Calculated properties

We ran hybrid DFT (HSE06) on the neutral point defect Ni(Nb) in Nb₂NiSi₂ [Immm, No. 71] (35-atom cell, from the pure elements) (remark: doubtful: it includes the strain energy of another functional's geometry) and found that its formation energy is 2.62 eV.
When the neutral point defect Vac(C) (site 1 of 2) in MoCrC₂ [P-3m1, No. 164] (32-atom cell, from the pure elements) is calculated with DFT (r2SCAN), the formation energy is 0.87 eV.